Calculated properties

Formula & Space group & System & Method & Remark & Formation enthalpy [eV] \\
\hline
IrPt & P4/nmm & neutral Ir vacancy, 32-atom cell, Pt-rich & MS-PBEl & doubtful: it includes the strain energy of another functional's geometry & 1.5 \\
AgNi$_{5}$Te$_{8}$ & I$\bar{4}$m2, No. 119 & neutral Ag antisite on the Ni site ($\mathrm{Ag_{Ni}}$) (4-fold site), 28-atom cell, from the pure elements & MACE-MPA-0 (machine-learned potential) & - & 0.3 \\
LaY2Lu3O9 & Cm & neutral O vacancy (next to 2 La and 2 Lu), 30-atom cell, from the pure elements & DFT-PBEsol & - & 6.6 \\
BaRhIrSn$_{2}$ & P4/nmm, No. 129 & neutral Ir antisite on the Rh site ($\mathrm{Ir_{Rh}}$), 30-atom cell, from the pure elements & DFT-PBEsol & - & 0.5 \\
WMo$_{8}$Pt$_{3}$ & P2/m, No. 10 & neutral Pt antisite on the Mo site ($\mathrm{Pt_{Mo}}$) (site 4 of 5), 24-atom cell, from the pure elements & DFT-r2SCAN & - & -0.7 \\
InB4Sb5 & Cm & neutral B vacancy (site 1 of 2), 30-atom cell, from the pure elements & PET-OMat-S (machine-learned potential) & doubtful & -0.5 \\
Cd5ZnSe4Te2 & Cm & neutral Se vacancy (site 3 of 4), 36-atom cell, from the pure elements & PET-OMat-S (machine-learned potential) & - & 2.7 \\
Hf3Rh3Ni2B & P-62m & neutral Rh-on-Hf antisite, 27-atom cell, from the pure elements & SevenNet-l3i5 (machine-learned potential) & - & 1.8 \\
Nb$_{5}$TiC$_{6}$ & C2/m, No. 12 & neutral Nb vacancy defect ($\mathrm{v_{Nb}}$) (site 3 of 3), 36-atom cell, from the pure elements & BEEF-vdW & doubtful: it includes the strain energy of another functional's geometry & 4.9 \\
Hf$_{3}$TaNb$_{3}$C$_{7}$ & Cm, No. 8 & neutral C vacancy defect ($\mathrm{v_{C}}$) (site 5 of 7), 42-atom cell, from the pure elements & DFT-HSE06 & doubtful: it includes the strain energy of another functional's geometry & 0.5 \\
Sc$_{3}$Ru$_{2}$In$_{3}$ & P31m, No. 157 & neutral Sc vacancy defect ($\mathrm{v_{Sc}}$), 24-atom cell, from the pure elements & MACE-MPA-0 (machine-learned potential) & - & 2.9 \\
ordered AlP$_{0.6}$Sb$_{0.4}$ & Imm2, No. 44 & neutral Al antisite on the P site ($\mathrm{Al_{P}}$) (site 2 of 2), 50-atom cell, from the pure elements & DFT-PBEsol & doubtful: it relaxed to a cell whose proportions differ from the given one's by over 8% & 3.6 \\
Sc$_{6}$GeAs$_{2}$Te$_{3}$ & P$\bar{1}$, No. 2 & neutral Ge antisite on the Sc site ($\mathrm{Ge_{Sc}}$) (next to 3 As and 3 Te), 36-atom cell, from the pure elements & DFT-PBEsol & - & 2.8 \\
Mg$_{12}$AuIn$_{3}$ & P4/mmm, No. 123 & neutral Mg vacancy defect ($\mathrm{v_{Mg}}$) (site 5 of 5), 32-atom cell, from the pure elements & PET-OMat-S (machine-learned potential) & - & 0.6 \\
Ruddlesden-Popper SrGd$_{2}$Al$_{2}$O$_{7}$ & - & neutral O vacancy defect ($\mathrm{v_{O}}$) (site 1 of 3), 48-atom cell, from the pure elements & DFT-r2SCAN & - & 7.3 \\
Au2AgIn2Sn & P-4m2 & neutral In-on-Ag antisite, 24-atom cell, from the pure elements & DFT-HSE06 & doubtful: it includes the strain energy of another functional's geometry & -0.9 \\
RbKMnF$_{6}$ & F$\bar{4}$3m, No. 216 & neutral Rb vacancy defect ($\mathrm{v_{Rb}}$), 36-atom cell, from the pure elements & DFT-r2SCAN & - & 7.3 \\
Zr4Co7Ge6 & Im-3m & neutral Zr-on-Co antisite (6-fold site), 34-atom cell, from the pure elements & DFT (LDA) & - & 1.0 \\
Al6P3AsSb2 & Pm & neutral As-on-Sb antisite (site 1 of 2), 24-atom cell, from the pure elements & DFT-r2SCAN & - & -0.8 \\
Ba2Au4In3Sb & P-4m2 & neutral Ba vacancy, 30-atom cell, from the pure elements & DFT-r2SCAN & - & 3.3 \\
CsVS2O8 & P-3 & neutral Li interstitial, 36-atom cell, from the pure elements & vdW-DF-cx & doubtful: it includes the strain energy of another functional's geometry & -2.0 \\
Sc$_{10}$As$_{3}$Se$_{3}$ & P31m, No. 157 & neutral Sc vacancy defect ($\mathrm{v_{Sc}}$) (5-fold site), 48-atom cell, from the pure elements & DFT-r2SCAN & - & 1.2 \\
ordered In$_{0.875}$Ga$_{0.125}$Te$_{0.25}$Se$_{0.75}$ & P3m1, No. 156 & neutral In vacancy defect ($\mathrm{v_{In}}$) (site 6 of 7), 48-atom cell, from the pure elements & rVV10 & - & 2.2 \\
YSc$_{5}$InN$_{7}$ & R3m, No. 160 & neutral N vacancy defect ($\mathrm{v_{N}}$) (site 2 of 7), 42-atom cell, from the pure elements & DFT-HSE06 & doubtful: it includes the strain energy of another functional's geometry & 3.9 \\